DFT results

atomic Cl adsorbed on Al/Co-terminated CoAl(110) precovered with 3.3 CH3CH(CH2)CH3 per nm², 0.91 nm² cell by rev-vdW-DF2 → net Bader charge of the adsorbate -0.69 e, ΔWF on adsorption 0.04 eV, harmonic ν_max of the adsorbate 214 cm^-1
W (Im-3m, no. 229), Mn impurity on the (110) surface, surface: vicinal (5 4 -1), unreconstructed, step direction: [1-11], terrace width: 11.6 Å, line density: 1 Mn per 8.2 Å of step, site: step edge, substituting W by r2SCAN+rVV10 on rescaled PBEsol geometries (remark: relaxed with another moment than this method's) → Mn magnetic moment 3.3 μB
reaction of AlH2Cl with H2 to form AlH3 and HCl in the gas phase by collision-limit rate theory on r2SCAN-D4//ωB97X-D3(BJ) (remark: the same calculation in ωB97M-V missed its lab check on rates; no saddle was found, and the real rate may be far lower) → log10 of an upper limit on the rate constant (cm³ molecule⁻¹ s⁻¹) at 100 °C in the high-pressure limit -31.0, log10 of an upper limit on the rate constant (cm³ molecule⁻¹ s⁻¹) at 200 °C in the high-pressure limit -26.3, log10 of an upper limit on the rate constant (cm³ molecule⁻¹ s⁻¹) at 300 °C in the high-pressure limit -23.2, log10 of an upper limit on the rate constant (cm³ molecule⁻¹ s⁻¹) at 400 °C in the high-pressure limit -21.0
In-Ga-Zn oxide (amorphous, 5:1:6 metal atomic ratio), O vacancy with one H 2.4 Å away (charge 0; as H on metal; the missing O was bonded to 2 In and 2 Zn; the metals nearest to the vacant site are In at 1.8 Å, In at 2.0 Å, In at 2.5 Å, Zn at 2.5 Å and Zn at 2.8 Å) by LAK on r2SCAN geometries (remark: not checked against measurements; a learned potential made the glass; it may ionize in a larger cell; this form is never the stable one in HSE06) → standard deviation σ of the entire In, Ga and H hyperfine pattern in ESR 280.6 mT, standard deviation of the full EPR spectrum due to In, Ga and H hyperfine splittings excluding the largest-contributing nucleus 76.2 mT, normalized participation ratio of the spin density (~160-atom cell) 0.067
gallium zinc oxide (amorphous, 5 Ga per 1 Zn), O atom (bonded to 3 Ga; 1.63 Å from the defect) at an O vacancy with two H 2.7 and 4.2 Å away (charge +2; as one H on metal and a hydroxyl; the missing O was bonded to 3 Ga; the metals nearest to the vacant site are Ga at 2.0 Å, Ga at 2.1 Å, Ga at 2.4 Å, Ga at 2.8 Å and Ga at 3.4 Å) by HSE06 on r2SCAN geometries (remark: such values missed their lab check; a learned potential made the glass) → C_Q (e²qQ/h) of ¹⁷O 6.38 MHz
unmodified (001) face of monoclinic-phase WO3, etch step COF2(g) → COF (on 1 O) + F (on 1 W) (COF2 breaking its C-F bond), 1.08 nm² surface cell by rev-vdW-DF2//r2SCAN+rVV10 (remark: not checked against measurements) → product energy with respect to the separated reactants -0.48 eV
monoclinic HfO2(001) between TaN(001) electrodes, O atom (bonded to 4 Hf at 2.12 to 2.21 Å; 2.6 Å from the defect's centre; 4.6 Å into the monoclinic HfO2(001) from the electrode's outer plane) at an O vacancy (2.0 Å into the monoclinic HfO2(001) from the electrode's outer plane) in a stack by r2SCAN ΔSCF (remark: atoms' shifts narrowly missed their lab check; one small model of the interface; the stack has a lower, rebuilt form; atoms move off their sites; the oxide's binding energies are probably too high) → O 1s XPS peak position in binding energy (EF = 0, calibrated to one measured peak) 532.29 eV
4H-SiC (P6_3mc, no. 186), pair made of a B dopant on a C site and a vacant Si site, at the h site of C and the k site of Si, spin moment 1 μB in charge state -2 and 0 μB in charge state -3 by DFT-HSE06 (remark: the same atoms are lower as another defect) → configuration-coordinate difference ΔQ between the q = -2 and q = -3 equilibrium geometries 0.70 amu^½ Å, maximum displacement of any atom between the q = -2 and q = -3 geometries 0.07 Å